According to DFT (r2SCAN), HfNb2Mo3N6 (P3m1) (+3% uniaxial strain along [1-100]) has a mean transverse normal strain of -0.776 %.
According to PBE+D3(BJ), InGaS2 (P-6m2) (-2.4% uniaxial strain along [0001]) has a mean transverse normal strain of 0.302 %.
At the DFT (PBEsol) level, Cd2SSe (P4/mmm) (+0.8% uniaxial strain along [001]) shows a mean transverse normal strain of -0.199 %.
According to rev-vdW-DF2, CdI2-type FeBr2 (P-3m1) (+1% uniaxial strain along [11-20]) has a mean transverse normal strain of -0.254 %.
At the DFT (PBEsol) level, LiBO2 (I-42d) (-1% uniaxial strain along [001]) shows a mean transverse normal strain of 0.349 %.
At the DFT (PBEsol) level, In2GaAlO6 (R3) (+1.5% uniaxial strain along [11-20]) shows a mean transverse normal strain of -0.460 %.
According to DFT (PBE), LuAuGe (P63mc) (-0.5% uniaxial strain along [0001]) has a mean transverse normal strain of 0.103 %.
According to DFT (PBEsol), YScInN3 (P3m1) (-1% uniaxial strain along [0001]) has a mean transverse normal strain of 0.216 %.
At the DFT (LDA) level, BaPbZr2O6 (P4/mmm) (-1.5% uniaxial strain along [110]) shows a mean transverse normal strain of 0.446 %.
At the PBE+D3(BJ) level, In5Ga3Se6S2 (P3m1) (-1.6% uniaxial strain along [0001]) shows a mean transverse normal strain of 0.215 %.
At the DFT (PBE) level, Mn3Ir2Al3 (P-6m2) (+1% uniaxial strain along [0001]) shows a mean transverse normal strain of -0.095 %.
At the DFT (PBE) level, Ni6Al7In2 (R3) (+2.4% uniaxial strain along [1-100]) shows a mean transverse normal strain of -0.554 %.